First-principles data

[r2SCAN] tetragonal AlMn2 in I4/mmm, no. 139: net magnetization = 0.00 μB/atom